Calculated properties

According to r²SCAN on HSE06 geometries, a Ca–S defect pair (Ca_Hf–S_O) in monoclinic HfO2 (charge +1, spin 1/2, on the O site with 3 Hf at a mean 2.08 Å, about C1 symmetry, nucleus: O with 3 Hf at 2.07 to 2.27 Å and 1 Ca at 2.33 Å, 3.27 Å from the atom with the most spin) (remark: this charge is never the stable one; in a test radical the isotropic part was over 25% off the all-electron value) has a ¹⁷O Fermi contact term of -4.33 MHz and a uniaxial hyperfine constant b of the oxygen-17 nucleus (A∥ = a + 2b) of -2.65 MHz. According to rev-vdW-DF2, the reaction Cu(P(CH3)3)(Cp)* → Cu(cyclo[CCHCHCHCH])(P(CH3)3)* + H* on Al/Cu-terminated θ-CuAl2(101) (remark: this method puts whole depositions too far uphill; a bond is so stretched that an adsorbate may be little more than its pieces) has a reaction energy with each species adsorbed separately of -0.12 eV. At the HSE06 ΔSCF on r²SCAN+rVV10 geometries level, a surface Si atom (bonded to 2 Si and Ge, and to O of the adsorbate; 0.6 Å below the adsorbate-free surface's top heavy atom) beside intact adsorbed acetylacetone (enol) on bare Si0.5Ge0.5(100) slab with surface dimers buckled in a p(2 × 2) pattern (at a coverage of 0.82/nm²) (remark: one random arrangement of the alloy) shows a Si 2p3/2 binding energy (referenced to the vacuum level of the adsorbate-free surface, calibrated to one measured line) of 104.87 eV and a XPS chemical shift of Si 2p3/2 from the substrate component of 0.64 eV. At the DD-PBE0 on HSE06 geometries level, Li on Ga's site next to Si on Ga's site in beta-Ga2O3 (C2/m) (charge 0, spin 1/2, on the Ga site with 4 O at a mean 1.84 Å and the Ga site with 4 O at a mean 1.84 Å, about C1 symmetry, nucleus: Ga with 4 O at 1.83 to 1.86 Å, 3.3 Å from the atom with the most spin) (remark: the isotropic part lacks core polarization) shows a ⁶⁹Ga isotropic hyperfine coupling of -13.5 MHz and a ⁶⁹Ga anisotropic hyperfine parameter b (A∥ = a + 2b) of 0.49 MHz. At the PBEsol on HSE06 geometries level, a Mn–P defect pair (Mn_Ga–P_N) in wurtzite GaN (P6_3mc, No. 186) (charge 0, spin 2, about C3v symmetry, nucleus: Mn with 3 N at 1.99 Å and 1 P at 2.24 Å, part of the defect and with the most spin) (remark: transition-metal guests' couplings missed their lab check; the orbital term is left out, and may be large) shows a ⁵⁵Mn Fermi contact parameter of -76.8 MHz and a uniaxial hyperfine parameter b of manganese-55 (defined by A∥ = a + 2b) of -26.3 MHz. According to binary-encounter-Bethe (BEB) theory on G0W0 levels//ωB97X-D3(BJ), gaseous SiI(NMe2)3 (name: tris(dimethylamino)iodosilane) (remark: not checked against measurements) has an electron energy at the peak of the ionisation cross section of 69 eV. At the LAK on r²SCAN geometries level, an O atom (bonded to 1 In, 1 Ga and 1 Zn; 3.81 Å from the defect) at an O vacancy (charge 0; the missing O was bonded to 3 In and 1 Zn; nearest metals Zn at 1.9 Å, In at 1.9 Å, In at 2.1 Å, In at 2.3 Å and Ga at 3.3 Å) in amorphous phase of In-Ga-Zn-O with 2:1:3 cation stoichiometry (remark: such values missed their lab check; a learned potential made the glass) shows a C_Q (e²qQ/h) of ¹⁷O of 4.76 MHz. According to r²SCAN+rVV10, Mg4 cluster on Ir(111) (not reacted with the substrate) (remark: this method missed its lab check) has a flat-lying to heaped or upright conversion energy of 1.95 eV. At the PBEsol on r²SCAN geometries level, Zn on B's site in ZrB2 (P6/mmm) (rich limits set by the pure elements or spontaneous vacancies, ignoring other compounds) (remark: not checked against measurements; may not be converged with the cell's size) shows a solution energy of Zn under Zr-rich conditions, relative to bulk Zn of 1.26 eV and a solution energy of Zn under B-rich conditions, relative to bulk Zn of 2.88 eV. At the RPBE on r²SCAN geometries level, vacancy-mediated migration of K in orthorhombic Ni2Si (Pnma, No. 62) (replacing nickel, paired with a nickel vacancy, b the shortest and c the longest axis) (remark: not checked against measurements; an upper bound; activation energies built on it missed their lab check) shows a migration energy along [010] of 1.63 eV, an E_m (3D), upper bound of 1.69 eV and a highest saddle-point energy for solute jumps, relative to the most stable solute–vacancy pair of 1.56 eV. According to DD-PBE0, an interstitial O2 molecule in amorphous Ga-Zn oxide (Ga:Zn = 5:1) (at a site beside a void where it rests at charge 0 as a triplet O2 molecule, with O bonded to no metal, and O bonded to no metal, Fermi level at the conduction band minimum, against O2 gas) (remark: a learned potential made the glass; not checked against measurements, and a related check on crystals missed; without dispersion; one site in one model) has a formation energy in charge state 0 of 1.07 eV, a formation energy in charge state -1 of -0.40 eV and a formation energy in charge state -2 of -1.84 eV. At the RPBE level, S diffusion along the Σ7 (21-30)[0001] symmetric tilt grain boundary in hcp Ru (remark: the same calculation in r2SCAN missed its lab check) shows a diffusion barrier of the S_RuV_Ru pair along [0001] of 1.66 eV, a diffusion barrier of the S_RuV_Ru pair along [4-510] of 2.67 eV and an activation energy for migration of the S interstitial or interstitialcy along [0001] of 1.00 eV. According to r²SCAN+rVV10, a KNbO3(001) thin-film capacitor (polar tetragonal P4mm phase) with VN(001) electrodes at zero bias (short circuit) (17 cation planes thick, ending in KO, rock-salt VN strained to fit the film, started as one domain, polarity named as it started) (remark: not checked against measurements) has an average out-of-plane polar displacement of cations relative to anions in the bulk of 0.14 Å. According to r²SCAN, an interstitial O2 molecule in amorphous In-Ga-Zn oxide (In:Ga:Zn = 1:1:2) (at a site beside a void where it rests at charge 0 as a triplet O2 molecule, with O bonded to no metal, and O bonded to no metal) (remark: a learned potential made the glass; not checked against measurements, and a related check on crystals missed; one site in one model; includes a lasting rearrangement of the glass) has a correlation energy U of 0.28 eV. At the DD-r²SCAN level, an Au–C defect pair (Au_Si–C_Si) in c-Si (most stable configuration of each charge state) shows a defect relaxation volume for q = 0 of -21.8 Å^3, a lowest (most negative or least positive) strain derivative of the formation energy among defect orientations, (001) biaxial tension, q = 0 of 142 meV/%, a (dE_f/dε_∥)_max over orientations, (001) biaxial strain, tension positive, q = 0 of 228 meV/%, a lowest slope of formation energy vs. tensile strain among defect orientations, uniaxial stress along [110], charge 0 of 21 meV/% and a strain derivative of the defect formation energy for uniaxial stress along [110] (tensile strain positive), charge state 0, maximum over defect orientations of 188 meV/%. According to B2GP-PLYP-D3(BJ)//ωB97X-D3(BJ), the gas-phase dissociative ionization e⁻ + Hf(NMe2)2(OH)2 → Hf(NMe2)(OH)2 + NMe2⁺ (rearranged) + 2 e⁻ (remark: not checked against measurements) has a thermochemical threshold at 0 K of 9.77 eV. According to GGA-PBEsol, Nb3 cluster adsorbed on clean RuAl(110) (energetically preferred flat adsorption geometry) has a shortest Nb-Nb distance in the cluster of 2.49 Å, a d_min to surface Ru of 2.36 Å, a Σq_Bader over the cluster atoms of 0.80 e, a total Hirshfeld spin moment of the cluster of 0.0 μ_B and an adhesion energy from a single-point free-cluster reference at the supported geometry (positive if bound) of 13.56 eV. According to PBEsol ΔSCF on HSE06 geometries, an O atom (bonded to 2 Si at 1.62 to 1.70 Å with an angle of 133°; 1.6 Å from the defect's centre; 0.1 Å into the Si from the interface) at a Si dangling bond (backed by two Si and one O) (charge +1; 0.9 Å into the Si from the interface) in a stack of HfO2 on Si(001) (remark: atoms' shifts narrowly missed their lab check; one small model of the interface) has an O 1s core-level shift relative to the same atom in the defect-free structure of 0.39 eV, a ΔE_B^initial(O 1s) vs. the same atom without the defect of 0.80 eV and a final-state contribution to the O 1s core-level shift relative to the same atom without the defect of -0.41 eV. According to HSE, a Be dopant on a Zr site (Be_Zr) in monoclinic ZrO2 (charge -1, spin 1/2, about C1 symmetry, nucleus: Zr with 7 O at 2.04 to 2.27 Å, 2.27 Å from the atom with the most spin) (remark: this charge is never the stable one; the isotropic part is numerically unsure by about 3 MHz; the isotropic part lacks core polarization) has a ⁹¹Zr isotropic hyperfine coupling constant of 6.28 MHz. According to r²SCAN, an In atom (bonded to 5 O; 3.64 Å from the defect) at interstitial H (charge -1; as H on metal; nearest metals In at 1.8 Å, Ga at 2.5 Å, Zn at 2.7 Å, In at 3.0 Å and Ga at 3.1 Å) in amorphous phase of In-Ga-Zn-O with 3:2:1 cation stoichiometry (remark: such values missed their lab check, which had only other elements; a learned potential made the glass; usually not the lowest form at this charge) has a QCC C_Q for In-115 of 196 MHz and an EFG asymmetry parameter η of 0.25. According to TASK on r²SCAN geometries, diamond (Fd-3m) with Ga on 3.12% of the C sites (5.5×10²¹ cm⁻³) (periodic array of neutral dopants, at the undoped r2SCAN lattice, no spin-orbit coupling) (remark: not checked against measurements; its carriers are neither clearly free nor bound; the valence band edge is ill-defined) has a theoretical VBM-referenced mean energy of the in-gap impurity band (IB) of 0.17 eV, a theoretical E_min − E_VBM for the impurity band in the gap of -0.55 eV, a theoretical upper edge of the dopant-induced band in the gap with respect to the valence-band maximum of 0.95 eV, an occupancy of the in-gap impurity band of 59 %, a fraction of the in-gap impurity band localized on Ga of 20 % and a weight on the first coordination shell of Ga of the impurity band (IB) within the bandgap of 32 %. According to rev-vdW-DF2//r²SCAN+rVV10, HNMe2 adsorbed on bare zinc-blende ZnS(110) (molecularly adsorbed at 0.82 per nm²) (remark: the same calculation in r2SCAN+rVV10 missed its lab check) has an E_slab+ads − E_slab − E_ads,free of -1.32 eV. At the DD-PBE0 level, a-In-Ga-Zn-O (In:Ga:Zn = 2:1:1) containing an O_i defect (site hosting a peroxo group at defect charge 0, one O neighboring Ga at 2.05 Å and In at 2.49 and 2.60 Å, its partner In at 2.15 and 2.21 Å, Fermi level at the bottom of the conduction band, with respect to 1/2 O2) (remark: a learned potential made the glass; not checked against measurements, and a related check on crystals missed; a single hole may be bound too weakly; one site in one model; a lower form of another sort isn't counted) shows a formation energy in charge state -1 of 0.43 eV. According to ωB97M-V/C-PCM//B3LYP-D4, the cleavage of the Si-N bond in Si(NH2)3-N(SiH3)2 (Si3N4 cluster model) by aqueous HF in the presence of H3PO4 (1 M pre-complexed etchant, +3 explicit H2O, associative route) (remark: this method missed its lab check; the change with temperature is unreliable; probably overstates the barrier, as another protonated group would leave first; rough, as its top isn't a saddle; ωB97M-V's Si-N barriers are far below those from measured etch rates) has a common logarithm of the transition-state theory (TST) rate per bond per second with 1 molar pre-associated etchant at 80 °C of -5.7 and a common logarithm of the transition-state theory (TST) rate per bond per second with 1 molar pre-associated etchant at 160 °C of -2.4. According to harmonic transition-state theory on RPBE//rev-vdW-DF2, the reaction N2O* → NO* + N* on Rh(111) precovered with 1.9 acac per nm² (1.57 nm² cell, acac: acetylacetonate) has a log10 of the backward rate constant in site⁻¹ s⁻¹ at 300 °C and unit coverages of -5.6 and a log10 of the reactive sticking coefficient at 300 °C, neglecting site blocking by the layer of -10.2. At the r²SCAN level, a Zr dopant on an Al site (Zr_Al) in α-Al2O3 (net magnetization 1 μB (q = 0), 2 μB (q = -1)) (remark: such barriers missed their lab check, and real ones can be far lower) shows a classical barrier for electron capture at charge state 0 (configuration-coordinate diagram) of 0.06 eV. According to r²SCAN, interstitial O at the As core of the 90° Shockley partial in BAs (F-43m) (Burgers vector 1/6⟨112⟩, line along ⟨110⟩, glide plane (111), core structure: glide set, with the double-period reconstruction, one defect per 13.5 Å of line) (remark: this method missed its lab check in Si; the clean core has a lower form, which was corrected for; the core shifts or is rebuilt, so it depends on the defects' spacing; the clean dislocation would itself be charged; includes the potential of a charged line, which depends on the cell) has a binding energy to the dislocation, positive if they attract, Fermi level 46% of the way up the gap, charge -2 at the core and 0 in the bulk of 2.47 eV. According to HSE, Cd on Si's site in 4H-SiC (P63mc) (4H polytype, charge 0, spin 1, on the hexagonal site of Si, about Cs symmetry) (remark: such values missed their lab check; not corrected for spin contamination; values under 150 MHz may be the supercell's) has a D_SS of 1681 MHz and a magnitude of the transverse zero-field splitting from dipolar spin-spin coupling alone of 57 MHz. According to PBEsol on HSE06 geometries, a Ga–K defect pair (Ga_Si–K_i) in α-quartz SiO2 (charge +1, spin 1/2, about C1 symmetry, nucleus: K with 8 O at 2.42 to 3.07 Å, part of the defect, 3.27 Å from the atom with the most spin) (remark: HSE06, which gave the structure, may spread the hole too far; the isotropic part lacks core polarization) has a Fermi contact hyperfine coupling of ³⁹K of -0.22 MHz and an anisotropic ³⁹K hyperfine constant b (A∥ = a + 2b) of 0.05 MHz. At the HSE06-D3//r²SCAN+rVV10 level, OH adsorbed on H-terminated diamond(111) (one H per surface C) (coverage 1.14 per nm², reacted: OH2 (with H from the surface, unbound)) (remark: not checked against measurements) shows a reactive adsorption energy from the gas (negative if exothermic) of -1.11 eV. According to r²SCAN+rVV10, AlN (wurtzite), Mg content 16.7% and Zr content 16.7% of cation sites ((0001) film, +1% biaxial strain, Al32Mg8Zr8N48 SQS cell, homogeneous polarization switching via the h-BN-like structure) has a volume per cation at the transition state of 20.86 Å^3, an axial ratio c/a at the transition state of 1.371 and a theoretical band-gap energy (at the transition state) of 1.0 eV. At the r²SCAN on HSE06 geometries level, a S–vacancy defect pair (S_O–Va_O) in zincite (ZnO) (charge +1, spin 1/2, about Cs symmetry, nucleus: Zn with 3 O at 1.91 to 1.94 Å, 3.51 Å from the atom with the most spin) (remark: this charge is never the stable one; the isotropic part lacks core polarization) shows a ⁶⁷Zn Fermi contact parameter a of 10.7 MHz and a Zn-67 anisotropic HFCC A_dip (A∥ = A_iso + 2A_dip) of 2.36 MHz.